DFT results

WC run on BaSr3Ca4Sn4 (space group Pm) (remark: doubtful: it includes the strain energy of another functional's geometry) finished: formation energy = -0.72 eV per atom
r2SCAN meta-GGA run on SrNi2F6 (space group P-31m, no. 162) finished: formation energy = -2.90 eV per atom